At the Stillinger-Weber (force field) level, Zn4SeTe2S (space group Cm) shows a volume of 24.9 Å³/atom.

At the DFT (PBEsol) level, the (100) Tb2BiO2 surface (space group I4/mmm) (7.7 Å film) shows a surface energy of 1.01 J/m2.

At the DFT (PBEsol) level, the (100) surface of CdZn2STe2 (space group Imm2) (12.6 Å film) shows a surface energy of 0.27 J/m2.

According to BLYP, the (100) Ca3Mg2In2 surface (space group Immm) (9.3 Å film) has a surface energy of 0.54 J/m2.

According to WC, a slab model of the (100) surface of Rh3Sn4 (about 12 Å thick, with Co for the outermost Rh) has a net magnetic moment of 0.12 μB/atom.

At the BEEF-vdW level, the (100) YFeSi surface (space group P4/nmm) (6.0 Å film) shows a density of states within about 0.2 eV of the Fermi level of 0.873 states/eV per atom, a spin polarisation near the Fermi level of -24.18 % and a largest spin moment on one atom of 1.456 μB.

At the r2SCAN meta-GGA level, the (311) L12 PtNi3 surface (6.5 Å film) (remark: doubtful) shows a net magnetic moment of 0.76 μB/atom.

According to HSE06 hybrid DFT, the (010) Cu2CdGeS3Se surface (space group Cm) (7.8 Å film) has a calculated band gap of 2.36 eV.

According to EAM (force field), the (10-11) Fe4Ni surface (space group R-3m) (8.4 Å film) has a surface energy of 1.65 J/m2.

According to r²SCANh, Rb2H2SeO2Cl4 (space group Cmc21) has a calculated widest gap near the Fermi level of 3.718 eV and a calculated gap between filled and empty levels of 3.718 eV.

According to DFT-LDA, the (101) Sc2NiAl4Ge2 surface (space group I4/mmm) (7.8 Å film) has a work function of 4.09 eV.

At the optB86b-vdW level, the point defect W_Al× (site 1 of 2) in WAlN2 (space group P3m1) (32-atom cell, from the pure elements) (remark: doubtful: it includes the strain energy of another functional's geometry) shows a formation energy of 2.81 eV.

At the HSE06 hybrid DFT level, the (110) ScZrRuIn surface (space group P4mm) (4.5 Å film) (remark: doubtful) shows a work function of 3.91 eV.

At the r2SCAN meta-GGA level, the point defect Nb_i× in NbMoN (space group P3m1) (27-atom cell) shows a largest shift of a host atom of 1.920 Å.

At the DFT-LDA level, the point defect V_W× (site 3 of 3) in NbW3S6Se2 (space group P3m1) (48-atom cell, from the pure elements) (remark: doubtful: it includes the strain energy of another functional's geometry) shows a formation energy of 5.55 eV.

At the rVV10 level, a 2D slab of HfZrSe3Te (space group C2/m) (2 layers) (remark: doubtful: the cells may differ in a second way, such as a distortion that only some of them made, so their differences needn't come from the stated change) shows a calculated smallest direct gap of 0.171 eV.

According to DFT (PBEsol), a neutral Hf vacancy in Hf2CoAl3 (space group P63/mmc) (36-atom cell) (remark: doubtful) has a net spin moment of the cell of 3.904 μB.

According to HSE06 hybrid DFT, Sn substituting for Al (site 4 of 4) in InAl2PAs2 (space group P3m1) (1 in 16) (remark: doubtful) has a net spin moment of the cell of 0.500 μB and a largest spin moment on one atom of 0.089 μB.

According to AM05, the point defect V_Cd× (site 2 of 4) in Cd4S3Te (space group Pm) (32-atom cell) has a largest spin moment on one atom of 0.000 μB.

According to r2SCAN meta-GGA, the (0001) AgAl surface (space group P63/m) (9.4 Å film) has a distance between the film's outermost nuclei of 7.027 Å.

At the DFT (PBEsol) level, the (010) surface of TaNb3Mo (space group P-1) (10.3 Å film) shows a density of states within about 0.2 eV of the Fermi level of 1.053 states/eV per atom.

According to r2SCAN meta-GGA, In2AsPS6 (space group Imm2) has a mean electron effective mass of 0.53 m_e.

At the CHGNet 0.3.0 (machine-learned potential) level, MoFeCo3 (space group P1) shows a volume of 11.7 Å³/atom.

At the GFN1-xTB (tight binding) level, bct Si (space group I4/mmm) (remark: doubtful: the gap is so narrow that the bands may be crossed or inverted) shows a calculated band gap of 0.14 eV. Experiment gives Si (Fd-3m) a band gap of 1.11 eV (300 K).